DFT results

We ran r2SCAN+rVV10 on Ag2ZnSiTe4 [I-4, No. 82] (300 K) and found that its lattice thermal conductivity is 1.1 W/(m K), its isotopically pure lattice thermal conductivity is 1.1 W/(m K), its lattice thermal conductivity in 100 nm grains is 0.74 W/(m K), its lattice thermal diffusivity is 0.79 mm²/s, its isochoric heat capacity is 1.35 MJ/(m³ K) and its heat capacity weighted anharmonic linewidth percent of frequency is 3.8. When Ni2ScTaO6 (nickel scandium tantalum oxide) [R3, No. 146] (600 K) is calculated with r2SCAN+U, the lattice thermal conductivity is 4.5 W/(m K), the isotopically pure lattice thermal conductivity is 4.5 W/(m K), the lattice thermal conductivity in 100 nm grains is 3.1 W/(m K), the lattice thermal diffusivity is 1.3 mm²/s, the isochoric heat capacity is 3.55 MJ/(m³ K) and the heat capacity weighted anharmonic linewidth percent of frequency is 4.2. When Ba2MgS3 (barium magnesium sulfide) [Pnma, No. 62] (600 K) is calculated with r2SCAN+rVV10, the lattice thermal conductivity is 1.3 W/(m K), the isotopically pure lattice thermal conductivity is 1.3 W/(m K), the lattice thermal conductivity in 100 nm grains is 1.0 W/(m K), the lattice thermal diffusivity is 0.84 mm²/s, the isochoric heat capacity is 1.49 MJ/(m³ K) and the heat capacity weighted anharmonic linewidth percent of frequency is 4.0. We ran r2SCAN+rVV10 on Sn3TeSe8 [R-3m, No. 166] (600 K) and found that its lattice thermal conductivity (a) is 3.0 W/(m K), its lattice thermal conductivity (b) is 3.0 W/(m K) and its lattice thermal conductivity (c) is 0.61 W/(m K). We ran r2SCAN+rVV10 on Y2MgTe4 [C2/m] (at 300 K) and found that its lattice thermal conductivity is 2.4 W/(m K), its isotopically pure lattice thermal conductivity is 2.4 W/(m K), its lattice thermal conductivity in 100 nm grains is 1.7 W/(m K), its lattice thermal diffusivity is 1.9 mm²/s, its isochoric heat capacity is 1.25 MJ/(m³ K) and its heat capacity weighted anharmonic linewidth percent of frequency is 2.3. When LaBiO2Te [I4mm, No. 107] (300 K) is calculated with r²SCAN, the lattice thermal conductivity (a) is 2.3 W/(m K), the lattice thermal conductivity (b) is 2.3 W/(m K) and the lattice thermal conductivity (c) is 0.68 W/(m K). When Ac2(CN2)S2 [C2/m] (at 300 K) is calculated with r²SCAN, the lattice thermal conductivity (a) is 7.6 W/(m K), the lattice thermal conductivity (b) is 6.3 W/(m K) and the lattice thermal conductivity (c) is 6.3 W/(m K). When ZrVO4 (zirconium vanadium oxide) [C2/m, No. 12] (600 K) is calculated with r2SCAN+U, the lattice thermal conductivity (a) is 3.2 W/(m K), the lattice thermal conductivity (b) is 3.7 W/(m K) and the lattice thermal conductivity (c) is 2.7 W/(m K). When Cs2Sn2O3 (cesium tin oxide) [Pnma, No. 62] (300 K) is calculated with r2SCAN+rVV10, the lattice thermal conductivity is 1.1 W/(m K), the isotopically pure lattice thermal conductivity is 1.1 W/(m K), the lattice thermal conductivity in 100 nm grains is 0.90 W/(m K), the lattice thermal diffusivity is 0.80 mm²/s, the isochoric heat capacity is 1.39 MJ/(m³ K) and the heat capacity weighted anharmonic linewidth percent of frequency is 4.0. When KTb2CuS4 [Cmcm] (at 600 K) is calculated with r²SCAN, the lattice thermal conductivity is 1.5 W/(m K), the isotopically pure lattice thermal conductivity is 1.5 W/(m K), the lattice thermal conductivity in 100 nm grains is 1.2 W/(m K), the lattice thermal diffusivity is 0.82 mm²/s, the isochoric heat capacity is 1.78 MJ/(m³ K) and the heat capacity weighted anharmonic linewidth percent of frequency is 5.0. When Ca2ZnN2 [I4/mmm] (at 600 K) is calculated with r²SCAN, the lattice thermal conductivity (a) is 5.1 W/(m K), the lattice thermal conductivity (b) is 5.1 W/(m K) and the lattice thermal conductivity (c) is 7.3 W/(m K). When Sm3MnAlS7 (samarium manganese aluminum sulfide) [P63, No. 173] (600 K) is calculated with r²SCAN, the lattice thermal conductivity (a) is 0.93 W/(m K), the lattice thermal conductivity (b) is 0.93 W/(m K) and the lattice thermal conductivity (c) is 1.3 W/(m K).